First-principles data

We ran DD-PBE0 on HSE06 geometries on an interstitial ruthenium atom in diamond cubic Si [Fd3̄m] (0 charge state, spin-1, nearly tetrahedral (T_d)) and found that its net spin on all the Ru atoms is 0.93 electrons and its net spin on all the Si atoms is 1.07 electrons. We ran HSE06 on r2SCAN geometries on In2O3 (Ia-3) with Ti on 6.25% of the In sites (1.9×10²¹ cm⁻³) (periodic array of neutral dopants, site beside 6 O, at the undoped r2SCAN lattice, site symmetry 2, no spin-orbit coupling) (remark: not checked against measurements) and found that its calculated band gap of the undoped host is 2.587 eV.